Simulation summary

Calculations on the reaction 1/2 O2(g) → O(surface) on Nb(110) slab, initially bare, with O surface coverage of 26.1 atoms per square nanometre (surface area of 0.92 nm² per cell) with rev-vdW-DF2//r2SCAN+rVV10 (remark: r2SCAN+rVV10 missed its lab check; a rebuilt layer, which a real surface needn't reach) yield a coverage-averaged reaction energy, 0 → this coverage of -4.43 eV and an average reaction energy from 19.5 per nm² to this coverage of -3.96 eV.

With HSE06//r2SCAN+rVV10, we obtain for the reaction HF(g) → HF(surface, split or whole) on (0001) surface of GaN, three quarters of its topmost gallium atoms capped by OH and the remainder by H2O, following adsorption of 3.8 HF per square nanometer (surface area of 1.05 nm² per cell) (remark: not checked against measurements; a rebuilt layer, which a real surface needn't reach; the polar slab has an unscreened field; the starting surface has a lower form) a coverage-averaged reaction energy, 0 → this coverage of -1.39 eV and an average reaction energy from 1.9 per nm² to this coverage of -1.17 eV.

With RPBE//r2SCAN+rVV10, we obtain for the reaction 1/2 H2(g) → H(surface) on β-Si3N4(10-10) after adsorption of 9.1 hydrogen atoms per nm² on the clean surface (surface area of 1.32 nm² per cell) (remark: not checked against measurements; a rebuilt layer, which a real surface needn't reach) a coverage-averaged reaction energy, 0 → this coverage of -1.39 eV and an average reaction energy from 6.0 per nm² to this coverage of -1.25 eV.

With HSE06//r2SCAN+rVV10, we obtain for the reaction 1/2 H2(g) → H(surface) on 4H-SiC(000-1), with one H on each top C atom, after adsorbing 6.1 H per nm² (0.98 nm² cell) (remark: r2SCAN+rVV10 missed its lab check on metals; a rebuilt layer, which a real surface needn't reach; on the hexagonally stacked one of this polytype's two terraces) a coverage-averaged reaction energy, 0 → this coverage of 0.10 eV and an average reaction energy from 4.1 per nm² to this coverage of -0.46 eV.